protactinium hydride (PaH2) (space group Fm-3m, no. 225), nonmagnetic calculation by DFT-r2SCAN => formation enthalpy -0.22 eV/atom
potassium chromium sulfide (KCrS) (space group P4/nmm, no. 129) by DFT-r2SCAN => formation enthalpy -0.79 eV/atom
lead mercury molybdenum sulfide (PbHgMo2S4) (space group P3m1, no. 156) by DFT-r2SCAN => formation enthalpy -0.68 eV/atom
KNa4Cl5 (space group R-3m) by r2SCAN+rVV10 => formation enthalpy -2.16 eV/atom
LiLa2N4(N3) (space group P-1) by DFT-PBE => formation enthalpy -0.41 eV/atom
Sc5Ga3O12 (space group Ia-3d) by DFT-r2SCAN => formation enthalpy -3.11 eV/atom
CsLi2(NH2)3 (space group Cmcm, no. 63) by DFT-r2SCAN => formation enthalpy -0.53 eV/atom
MgIr4Al3 intermetallic (space group P4/mmm, no. 123) by DFT-r2SCAN => formation enthalpy -0.94 eV/atom